First-principles data

Compound	Case	Theory	Remark	Gallium-71 quadrupolar coupling C_Q [MHz]
amorphous In-Ga-Zn-O (In:Ga:Zn = 1:4:1)	Ga atom (bonded to 4 O; 2.61 Å from the defect) at interstitial H (charge -1; as H on metal; nearest metals Ga at 1.5 Å, Ga at 2.6 Å, Ga at 2.6 Å, In at 2.9 Å and Zn at 3.2 Å)	LAK on r²SCAN geometries	such values missed their lab check; a learned potential made the glass; usually not the lowest form at this charge; includes a lasting rearrangement of the glass	14.6